crystal & space group & system & method & remark & result & experimental value \\
\hline
Nb$_5$Ni$_2$ & I4/mmm & at 4 GPa & r²SCAN & - & unit cell dimension a 3.203 Å; cell parameter along the c axis 21.29 Å; calculated density 8.848 g cm⁻³; average nearest-neighbor distance 2.681 Å; min. Ni–1NN distance 2.590 Å; longest Ni–neighbour distance in the first coordination sphere 2.619 Å & - \\
Al$_3$B$_4$P$_5$As$_2$ & Imm2 & -1.5% biaxial strain in the (010) plane & rMS-RPBEl & - & theoretical energy gap 0.00 eV & - \\
ordered Zr$_{0.5}$Ti$_{0.5}$PtPd$_2$ & P4/mmm & - & SevenNet-0 (machine-learned potential) & - & average volume per atom 16.0 Å3/atom & - \\
YSc$_2$AlN$_4$ & C2/m & - & SCAN & - & theoretical smallest direct gap 1.651 eV & - \\
Sr3NiN2O & P4/mmm & - & M06-SX & - & theoretical energy gap 2.72 eV & - \\
In2Si2O7 & C2/m & +1.6% uniaxial strain along [001] & PBEsol & doubtful & hole conductivity effective mass (directional harmonic mean) 2.013 m_0 & - \\
ordered Sr$_{0.75}$Ca$_{0.25}$O$_3$ & C2 & +3.6% shear strain between [010] and [001] & PBEsol & - & hole conductivity effective mass (directional harmonic mean) 2.191 m_0; E(ε) − E(0) 0.971 meV per atom; shear stress component 0.643 GPa & - \\
calcium dicarbide-II & C2/c & - & r²SCAN & - & formation energy -0.22 eV atom⁻¹ & CaC2 (α): formation enthalpy -62.8 kJ/mol, or -0.217 eV/atom (298 K) \\
WNbS4 & P-6m2 & - & HSE06+D3(BJ) & - & DOS near E$_F$ (about ±0.2 eV) 0.326 states/eV per atom & - \\
cobalt diselenide & C2/m & - & PBEsol+DMFT & - & theoretical energy gap 0.00 eV & CoSe2 (phase not stated): band gap 0 eV (a metal, no gap) \\
ordered Hf$_{0.5}$Zr$_{0.5}$Fe$_2$ & P$\bar{3}$m1 & - & r²SCAN & - & DOS near E$_F$ (about ±0.4 eV) 0.516 states/eV per atom; spin polarization near the Fermi level 3.13 %; largest atomic spin magnetic moment 2.600 Bohr magnetons & - \\
silicon chloride trifluoride & Cmc2$_1$ & at 4 GPa & rVV10 & - & theoretical smallest direct gap 5.966 eV & - \\
Fe$_3$Ni$_5$ & R$\bar{3}$m & at 2.5 GPa & PET-OMat-S (machine-learned potential) & - & average volume per atom 10.3 Å3/atom & - \\
AuSn$_4$InSb$_4$ & P2 & -1.5% uniaxial strain along [001] & HSE06 & - & theoretical energy gap 0.00 eV & - \\
Ca$_3$MoO$_6$ & C2/m & - & PBEsol & doubtful & hole conductivity effective mass (directional harmonic mean) 4.154 m_0 & - \\
MnAu5 & C2/m & - & PBEsol & - & average volume per atom 16.6 Å3/atom & - \\